SnSiO4 (Cmmm) (at 8 GPa) was studied in DFT-PBE, where its lowest zone-center optical phonon frequency (negative if imaginary) equals 120.9 cm-1. BaCaTi2O6 (I-42m) was studied in rigid-ion Morse (force field) (remark: doubtful), where its lowest zone-center optical phonon frequency (negative if imaginary) equals 45.10 cm-1. ZnSnAs2 (P-4m2) (same cell size and shape as ZnSnP2) was studied in optB88-vdW, where its lowest zone-center optical phonon frequency (negative if imaginary) equals 42.96 cm-1. Within MACE-MPA-0 (machine-learned potential), ZrGeO4 (P4/nbm) is found to have a lowest zone-center optical phonon frequency (negative if imaginary) of 140.8 cm-1.